Computed values

SrCa$_{4}$La [P4/mmm] by DFT-r2SCAN → mean Bader charge on calcium atoms 0.21 e, mean Bader charge on lanthanum atoms -1.59 e
Y2ScAg [P4mm] by DFT-r2SCAN → mean Bader charge on yttrium atoms 0.57 e, mean Bader charge on scandium atoms 0.73 e, mean Bader charge on silver atoms -1.76 e
Ba3AgU2S9 [P3m1] by r2SCAN+rVV10 → mean Bader charge on silver atoms 0.56 e, mean Bader charge on barium atoms 1.59 e, mean Bader charge on uranium atoms 2.11 e, mean Bader charge on sulfur atoms -1.06 e
Y$_{5}$Co$_{2}$Al [I4/mcm] by DFT-r2SCAN → mean Bader charge on yttrium atoms 1.29 e, mean Bader charge on cobalt atoms -1.97 e, mean Bader charge on aluminum atoms -2.50 e
C20H14 [P21] by r2SCAN+rVV10 → mean Bader charge on carbon atoms -0.03 e, mean Bader charge on hydrogen atoms 0.05 e
C$_{26}$H$_{30}$Co$_{2}$N$_{16}$O$_{6}$ [P$\bar{1}$] by r2SCAN+rVV10 → mean Bader charge on cobalt atoms 1.39 e, mean Bader charge on carbon atoms 0.39 e, mean Bader charge on oxygen atoms -1.25 e, mean Bader charge on nitrogen atoms -0.51 e, mean Bader charge on hydrogen atoms 0.09 e
SrLaPd [C2/m] by DFT-r2SCAN → mean Bader charge on strontium atoms 1.06 e, mean Bader charge on lanthanum atoms 0.79 e, mean Bader charge on palladium atoms -1.79 e
NiAs$_{2}$O [C2/m] by DFT-r2SCAN → mean Bader charge on nickel atoms 0.96 e, mean Bader charge on arsenic atoms 0.03 e, mean Bader charge on oxygen atoms -1.03 e
Cs$_{2}$RbMgF$_{6}$ [Fm$\bar{3}$m] by DFT-r2SCAN → mean Bader charge on cesium atoms 0.93 e, mean Bader charge on rubidium atoms 0.89 e, mean Bader charge on magnesium atoms 1.79 e, mean Bader charge on fluorine atoms -0.76 e
La$_{3}$GaO [C2/m] by r2SCAN+rVV10 → mean Bader charge on lanthanum atoms 1.01 e, mean Bader charge on gallium atoms -1.62 e, mean Bader charge on oxygen atoms -1.41 e
UAu$_{2}$Al [Pnma] by DFT-r2SCAN → mean Bader charge on uranium atoms 1.58 e, mean Bader charge on gold atoms -1.52 e, mean Bader charge on aluminum atoms 1.45 e
La$_{6}$BiSe$_{4}$ [Cmcm] by r2SCAN+rVV10 → mean Bader charge on lanthanum atoms 1.33 e, mean Bader charge on bismuth atoms -1.85 e, mean Bader charge on selenium atoms -1.54 e